1. Sc2MnCo2Sn [P-3m1, #164]: r2SCAN+rVV10 E_f -0.31 eV/atom
2. Ca3ZnAg2 [P4/mmm, #123]: LDA E_f -0.28 eV/atom
3. CrTaF6 [Fm-3m, #225]: mBEEF (remark: doubtful: it includes the strain energy of another functional's geometry) E_f -2.90 eV/atom
4. Ba2ScBiO6 [R-3]: WC E_f -2.59 eV/atom